Formula; Space group; Case; Method; Remark; Result
Ge; -; (111) surface, hydrogen-terminated film, 13.3 Å thick; PBEsol; -; E_vac − E_CBM 4.21 eV
CsLiBr2; P4/nmm; (100) surface, 15.7 Å film; PBEsol; -; surface formation energy 0.17 J/m^2
Ni3Co2Fe3; Pm; -; LAK; doubtful: it includes the strain energy of another functional's geometry; mixing energy relative to Fe3Co5 and Fe3Ni5 in the Amm2 structure -24.70 meV per atom
ordered Cd0.5Hg0.5S0.5Te0.5; R3m; (11-20) surface, 6.6 Å thick film; PBEsol; -; E_vac − E_CBM 4.36 eV